| compound | space group | system | theory | remark | result |
|---|---|---|---|---|---|
| beta-Si₃N₄ | - | nitrogen vacancy paired with a phosphorus substitutional on silicon (V_N–P_Si), charge +1, spin 1/2, on the N site with 3 Si at a mean 1.74 Å, about C1 symmetry, nucleus: N with 1 P at 1.68 Å and 2 Si at 1.76 to 1.77 Å, 1.68 Å from the atom with the most spin | r2SCAN on HSE06 geometries | this charge is never the stable one | e²Qq/h (¹⁴N) -2.82 MHz; spin-up minus spin-down electron count in the atom's Voronoi cell 0.073 electrons |
| amorphous Ga-Zn oxide (Ga:Zn = 1:1) | - | Ga atom (neighbours O at 1.82, 1.84, 1.84 and 1.88 Å; nearest metal Zn at 3.01 Å; 4.8 Å from the defect) at an O vacancy (charge +1; the missing O was bonded to 2 Ga and 1 Zn; nearest metals Ga at 1.8 Å, Zn at 2.2 Å, Ga at 2.9 Å, Zn at 2.9 Å and Ga at 3.2 Å) | LAK on r2SCAN geometries | not checked against measurements; a learned potential made the glass; the isotropic part lacks core polarization; this form is never the stable one in HSE06 | isotropic ⁶⁹Ga hyperfine interaction A_iso 45.6 MHz; smallest-magnitude ⁶⁹Ga A-tensor principal value 42.4 MHz; ⁶⁹Ga hyperfine tensor eigenvalue of second-largest magnitude 43.0 MHz; largest-magnitude principal value of the ⁶⁹Ga hyperfine tensor 51.4 MHz |
| gaseous SiHClBr | - | name: bromochlorosilyl radical | ωB97M-V//ωB97X-D3(BJ) | - | Si 3p AO contribution to the excess-electron MO (optimized anion) 42 %; Si 3s AO contribution to the excess-electron MO (optimized anion) 24 %; Br 4p AO contribution to the excess-electron MO (optimized anion) 14 %; Cl 3p AO contribution to the excess-electron MO (optimized anion) 10 %; H 1s AO contribution to the excess-electron MO (optimized anion) 8 %; √⟨r²⟩ of the excess-electron orbital at the anion's equilibrium structure 1.9 angstrom |
| S at the coincidence heterointerface formed by Ta-terminated trigonal Ta₂N(0001) and Cu(111) | - | most favorable segregation site, 1 solute per 0.72 nm², supercell with 13:9 surface cells, rotation angle 13.9°, in-plane strains in Ta₂N of -1.2% and -1.2% | DFT-r2SCAN | an idealized interface, with no sites tried inside the Ta2N | nearest Cu neighbour distance from the S solute 2.27 angstrom; nearest Ta neighbour distance from the S solute 2.41 angstrom; Bader charge of solute S -1.04 e; Voronoi volume of the S solute 12.9 Å3 |
| Si₀.₅Ge₀.₅(100)-(2×1) slab whose dimer atoms each carry one H | - | O atom (in CO; bonded to C) of reacted CO (inserted into a surface Ge-Si bond), coverage 0.82 × 10¹⁴ cm⁻² | r2SCAN on r2SCAN+rVV10 geometries | one random arrangement of the alloy; other products may be lower | Q_Bader of O (ground state) -1.11 e |
| TaCl₄(AsH₃) + Cl⁺ + 2e⁻ channel in the electron ionization of gas-phase TaCl₅(AsH₃) | - | - | r2SCAN-D4//ωB97X-D3(BJ) | not checked against measurements | minimum energy thermochemically required for the reaction at 0 K 16.84 eV |
| gas-phase reaction [Zn(NHtBu)2]2 → 2 Zn(NHtBu)2 | - | - | PBE0-D3(BJ) | not checked against measurements | heat of dissociation at 298 K 157.7 kJ/mol; reaction entropy change at 298 K, 1 bar 228 J/(mol K) |
| Ni_Si substitutional defect at the (111) twin boundary in MnP-type NiSi | - | substituting on the most open Si site, one antisite atom per 1.14 nm² | DFT-r2SCAN | not checked against measurements; the antisite atom relaxes over 1 Å off that site | E_seg relative to a substitutional site in bulk NiSi (negative if bound) -0.21 eV |
| YSi | Cmcm | 0.2 atomic percent excess silicon | r2SCAN + transition-state theory with r2SCAN vibrations | this method missed its lab check on diffusion in compounds; a lower path may exist | Ea of the net-transport (non-tracer) diffusivity of Y along a at 300 °C 2.00 eV; log10 of the mass-transport (non-tracer) diffusion coefficient of Y along the a axis in cm²/s at 100 °C -32.6; log10 of the mass-transport (non-tracer) diffusion coefficient of Y along the a axis in cm²/s at 300 °C -23.1; log10 of the mass-transport (non-tracer) diffusion coefficient of Y along the a axis in cm²/s at 400 °C -20.5; D0 of Y along the a axis for net transport (not tracer diffusion) 3e-06 cm²/s; activation volume for net-transport (non-tracer) diffusion of Y along the a axis 1.14 atomic volumes |
| CH₃CHCHC adsorbed at the Ru/Si-terminated (110) face of CsCl-type RuSi | - | - | rev-vdW-DF2 | this method missed its lab check | energy of formation from CH₄(g) and H₂(g) 3.68 eV |
| amorphous In-Ga-Zn-O (In:Ga:Zn = 1:3:6) | - | O atom (neighbours Ga at 1.84 Å (which has 4 O), Zn at 2.04 Å (4 O), Zn at 2.06 Å (4 O), In at 2.20 Å (6 O); 3.68 Å from the defect) at an O vacancy (charge +2; the missing O was bonded to 2 In, 1 Ga and 1 Zn; nearest metals In at 2.0 Å, Zn at 2.2 Å, Ga at 2.3 Å, In at 2.7 Å and Zn at 3.3 Å), spectral broadening 1 eV, measured ZnO peak used as the energy calibration standard | LAK with a full core hole on r2SCAN geometries | such values missed their lab check; a learned potential made the glass; includes a lasting rearrangement of the glass | O K-edge absorption onset at a cross section of 0.25 Mb 532.43 eV; O K-edge XAS centroid (528–548 eV) 538.61 eV; photon energy of the 1st of 3 absorption maxima at the oxygen K edge 534.4 eV; E_peak (O K-edge XAS, 2nd of 3 peaks) 537.4 eV; photon energy at the 3rd of 3 O K-edge absorption maxima 542.5 eV |
| amorphous In-Ga-Zn oxide (In:Ga:Zn = 2:1:3) | - | O atom (bonded to 2 In and 2 Zn at 1.97 to 2.23 Å), defect-free, quenched sample 2 | r2SCAN with semicore states | such values missed their lab check; a learned potential made the glass | ¹⁷O quadrupole coupling constant (C_Q) 5.68 MHz |
| reaction RuF4* → RuF3* + F* on Al-terminated RuAl(100) precovered with 11.2 F per nm² | - | surface cell area 1.07 nm² | RPBE//rev-vdW-DF2 | the surface itself rearranges; the layer rearranges into a higher form than its reference, and a lower one may exist | forward barrier Ea,fwd, referenced to the adsorbed reactant 0.77 eV; reverse barrier height, Eb,rev, from products at infinite separation on the surface 0.67 eV; ΔΔE_TS (covered − clean, each vs. gas phase) 4.85 eV |
| dissociative electron capture by gaseous FeOF₂ to give FeF₂⁻ and atomic oxygen | - | - | CCSD(T)//ωB97X-D3(BJ) | not checked against measurements; some of this molecule's thresholds have a large triples correction; spin-contaminated | minimum energy thermochemically required for the reaction at 0 K 1.02 eV |
| gas-phase dissociative electron attachment e⁻ + Hhfac → CF3CCHC(O)CF3 + OH⁻ | - | parent molecule: hexafluoroacetylacetone (enol) | ωB97M-V//ωB97X-D3(BJ) | not checked against measurements | minimum energy thermochemically required for the reaction at 0 K 3.53 eV |
| Ti6 cluster on Ti(0001) | - | without surface reaction | DFT-PBEsol | the same calculation in r2SCAN+rVV10 missed its lab check; the program warned about an electronic state; the slab's magnetism may be an artefact | energy of the heaped or upright form less the flat-lying form 0.32 eV |